{"formula": "gaseous GeCl3(NSi2H6)", "case": "name: trichloro(disilylamino)germane", "xc": "binary-encounter-Bethe (BEB) theory on G0W0 levels//ωB97X-D3(BJ)", "remark": "not checked against measurements", "total electron-impact ionization cross section Q_ion(100 eV) [Å²]": 22.0, "total electron-impact ionization cross section Q_ion(200 eV) [Å²]": 16.8, "total electron-impact ionization cross section Q_ion(500 eV) [Å²]": 9.51, "total electron-impact ionization cross section Q_ion(1000 eV) [Å²]": 5.67}
{"formula": "interstitial-type In defect near the boundary of non-crystalline Al2O3 on non-crystalline InGaZn4O7", "case": "4.6 Å into the amorphous Al2O3 from interface 1, bonded to 5 O at charge +3, bonded to 1 Al + 3 O at charge +1", "xc": "HSE06", "remark": "one site in one model; a metastable level; not converged with the cell's size; this method missed its lab check; includes rebonding", "vertical CTL (+1 → +2) referenced to the VBM of a-InGaZn4O7 [eV]": 0.69, "Franck-Condon relaxation energy in charge state +2 after the vertical transition from +1 [eV]": 1.45, "ΔQ between the relaxed geometries of charge states +2 and +1 [amu^½ Å]": 3.9}
{"formula": "baddeleyite-type hafnium(IV) oxide", "case": "yttrium–fluorine defect pair (Y(Hf)–F(O)), charge -1, spin 1/2, on the O site with 3 Hf at a mean 2.08 Å, about C1 symmetry, nucleus: Hf with 7 O at 2.04 to 2.26 Å, 5.65 Å from the atom with the most spin", "xc": "r2SCAN on HSE06 geometries", "remark": "hardly checked against measurements for such a metal; the orbital term is left out, and may be large; the isotropic part lacks core polarization", "A_iso(¹⁷⁷Hf) [MHz]": 16.0, "¹⁷⁷Hf anisotropic hyperfine parameter b (A∥ = a + 2b) [MHz]": -0.43}
{"formula": "α-cristobalite SiO2(101) slab bearing 4.9 fluorine atoms per square nanometer", "case": "one impact of a neutral 25 eV Ar atom, polar angle 0°, aim 0.1 Å from highest Si, trajectory clearing F at 1.3 Å above the top by 0.72 Å and Si at 0.1 Å below the top by 0.10 Å, T_slab = 0 K, depth origin at the host's highest atom, positive downward", "xc": "r2SCAN molecular dynamics", "remark": "one trajectory, not a mean", "projectile depth after 1.2 fs [Å]": -4.47, "projectile depth after 7.1 fs [Å]": -3.82, "projectile depth after 13 fs [Å]": -3.18, "projectile depth after 20.4 fs [Å]": -2.48, "projectile depth after 30.8 fs [Å]": -1.86, "projectile depth after 44.4 fs [Å]": -1.37}
{"formula": "the aqueous reaction Br2 + SiH2(GeH3)2 → GeH3Br + SiH2Br(GeH3)", "case": "undissociated molecules at 1 mol/L in pure water, no explicit solvent", "xc": "ωB97M-V/SMD//B3LYP-D4", "remark": "checked against only a few measurements", "Gibbs free energy of reaction at 25 °C [kJ mol⁻¹]": -256.7, "E_el(products) − E_el(reactants) [kJ mol⁻¹]": -256.0}
{"formula": "Re atom occupying an Ru site in amorphous Ru37Ta37N26", "case": "sample mean, one value per site", "xc": "PBEsol on r2SCAN geometries", "remark": "not checked against measurements; a learned potential made the glass; only 2 sites gave a value; sites were chosen for an easy hop of the host's atom", "ΔE‡ for the hop into a neighboring Ru vacancy [eV]": 1.37}
{"formula": "TiN(111), with a full layer of NH in the places of the next N", "case": "surface N atom (bonded to 3 Ti, and to Ti of the adsorbate; level with the adsorbate-free surface's top heavy atom) beside the adsorbed product of the step N-H* + TiI4 → N-TiI3* + HI, coverage 1.08 per nm²", "xc": "r2SCAN ΔSCF on r2SCAN+rVV10 geometries", "remark": "its lab check passed, but had no case like this; an idealized termination; the product may have lower forms", "N 1s core-level binding energy (CLBE, Fermi-level reference, aligned to one measured peak) [eV]": 396.14, "XPS chemical shift of N 1s from the substrate component [eV]": -1.07, "ΔBE_initial(N 1s) vs. substrate peak [eV]": -1.00, "final-state term of ΔE_B(N 1s) relative to the substrate peak [eV]": -0.07}
{"formula": "In-Zn-O in the amorphous phase (In:Zn at. ratio 2:1)", "case": "H atom (neighbours In at 1.82 Å (which has 4 O), In at 2.27 Å (5 O); nearest O at 2.81 and 2.89 Å) at an O vacancy holding one H (charge +1; as H on metal; the missing O was bonded to 4 In; nearest metals In at 1.9 Å, In at 2.4 Å, In at 2.4 Å, In at 2.8 Å and Zn at 3.5 Å)", "xc": "LAK on r2SCAN geometries", "remark": "such values missed their lab check, which had only other elements; a learned potential made the glass", "quadrupolar coupling C_Q(²H) [MHz]": 0.059, "asymmetry parameter of the nuclear quadrupole interaction": 0.07}
{"formula": "a-InGaZnO (In:Ga:Zn = 1:4:1) with one O atom replaced by Cl", "xc": "HSE06", "remark": "a learned potential made the glass; not checked against measurements; the sites that gave a value needn't be typical", "standard deviation across sites of the reaction energy ΔE for V_O (q = 0) + ½Cl2 → filled vacancy (q = +1) at E_F = E_CBM [eV]": 0.56, "standard deviation across sites of the reaction energy ΔE for V_O (q = +2) + ½Cl2 → filled vacancy (q = +1) at E_F = E_CBM [eV]": 0.69}
{"formula": "dissociation of adsorbed AlH3(N(CH3)3) into adsorbed AlH3 and adsorbed N(CH3)3 on Ru(0001) with 5.9 Cl nm⁻² preadsorbed", "case": "A = 1.02 nm²", "xc": "RPBE//rev-vdW-DF2", "remark": "the barrier may be too high, as the path starts above the reactants' lowest state", "barrier height from the adsorbed reactant to the transition state [eV]": 1.53, "E_TS − E(gas-phase reactant) [eV]": -0.60, "coverage-induced shift of the transition-state energy from its clean-surface value, both relative to the gas phase [eV]": 1.23}
{"formula": "Ga-Zn-O in the amorphous phase (Ga:Zn at. ratio 1:5)", "case": "Zn atom (bonded to 4 O; 2.68 Å from the defect) at interstitial H (charge -1; as a hydroxyl; nearest metals Zn at 2.4 Å, Ga at 2.4 Å, Zn at 2.5 Å, Zn at 2.7 Å and Zn at 2.7 Å)", "xc": "r²SCAN", "remark": "not checked against measurements; a learned potential made the glass; metals trap two of the electrons, and in HSE06 such forms are almost never as stable as charge +1; includes a lasting rearrangement of the glass; without the cell's charged background, about 0.2 eV higher per unit of positive charge; with the core hole its sign may differ", "initial-state zinc 1s core-electron binding energy minus its mean value in the film without defects [eV]": 0.30, "Zn 1s binding energy shift in the initial-state approximation, relative to the same atom without the defect [eV]": 0.03}
{"formula": "hexagonal niobium disilicide", "sg": "P6222", "case": "cobalt diffusion by exchange with a vacancy, replacing niobium, with a niobium-site vacancy as its partner", "xc": "r²SCAN", "remark": "not checked against measurements", "vacancy–solute binding energy, positive for attraction [eV]": 0.27}
{"formula": "cubic yttrium sesquioxide", "case": "fluorine–calcium defect pair (F(O)–Ca(Y)), charge-state-specific ground-state geometry", "xc": "HSEsol", "remark": "not checked against measurements", "charge-state transition level (0/-) referenced to the VBM [eV]": 5.44, "shift per unit pressure of the (0/-1) defect level measured from the valence band edge, E_T − E_V [meV/GPa]": 15, "pressure coefficient of E_C − ε(0/-1) [meV/GPa]": 12}
{"formula": "amorphous indium gallium zinc oxide with an atomic ratio of In:Ga:Zn = 1:1:4", "case": "O atom (bonded to 4 Zn; 3.00 Å from the defect) at an O vacancy holding one H (charge -1; as H on metal; the missing O was bonded to 1 Ga and 2 Zn; nearest metals Ga at 1.6 Å, Zn at 1.7 Å, Zn at 2.3 Å, Zn at 3.1 Å and Zn at 3.2 Å)", "xc": "r²SCAN", "remark": "not checked against measurements; a learned potential made the glass; metals trap two of the electrons, and in HSE06 such forms are almost never as stable as charge +1; without the cell's charged background, about 0.2 eV higher per unit of positive charge; with the core hole its sign may differ", "initial-state oxygen 1s core-electron binding energy minus its mean value in the film without defects [eV]": -0.28, "O 1s binding energy shift in the initial-state approximation, relative to the same atom without the defect [eV]": 0.10}
{"formula": "reaction of HCl with Al(OH)2(H2O)–NHAl(OH)2(H2O) (model compound for AlN) that cleaves the Al–N linkage in aqueous solution", "case": "pathway via initial coordination of the entering group to the metal, an alternative to the lowest one located, 3 additional explicit waters, preassembled etchant at 1 mol/L", "xc": "LC-ωPBE-D3(BJ)/SMD//B3LYP-D4", "remark": "this method missed its lab check; the metal has fewer neighbors than in many solids, so may react far more easily than its film; the metal may hold too few waters; ωB97M-V's barriers on metals are below measured ones; forms with a further bridge, which can be much lower, were left out", "activation free energy at 25 °C (largest rise from the reactants or any earlier minimum) [kJ mol⁻¹]": 64.3}
{"formula": "Si(100)-(2×1), with one H on each dimer atom", "case": "band of the C-C stretch of CH3 bonded to C (mixed with the rock of CH3 bonded to C; skeletal bend at C bonded to three C and N; the highest in wavenumber of 3 such; 4 modes per cell) at the reacting site after the step Si-H* + Mo(NtBu)2(NMe2)2 → Si-Mo(NtBu)2(NMe2)* + HNMe2, 1.2 nm² cell", "xc": "GGA-PBEsol", "remark": "not checked against measurements; the product may have lower forms", "integrated IR absorption intensity per cell, polarised along the surface normal [km/mol]": 6.4}